Simulation summary

Nb$_{3}$SnH (niobium tin hydride) (space group Ama2) by r²SCAN => average volume per atom 15.4 A^3/atom
Pr5AgSn3 (space group P63/mcm) by r2SCAN+rVV10 => average volume per atom 30.0 A^3/atom
Zn$_{16}$Be$_{16}$Te$_{31}$Se (space group Imm2) by HSEsol => average volume per atom 24.6 A^3/atom
ZrAgZn (space group P63/mmc) by r²SCAN => average volume per atom 17.6 A^3/atom